SnZnO2 (#25) / PBE+D3(BJ) / longest center-to-vertex distance in the Sn coordination polyhedron: 2.264 Å
α-tin monoselenide, (100)-plane biaxial strain: +1.2% / rev-vdW-DF2 / longest center-to-vertex distance in the Sn coordination polyhedron: 2.839 Å / ε_⊥ (normal to the (100) plane): -0.564 %
Sn4GeSi3 (#25) / r²SCAN / longest center-to-vertex distance in the Sn coordination polyhedron: 2.775 Å
SnSiO4 (#5), +1.6% [010] uniaxial strain / PBEsol / longest center-to-vertex distance in the Sn coordination polyhedron: 1.945 Å / average lateral strain: -0.585 %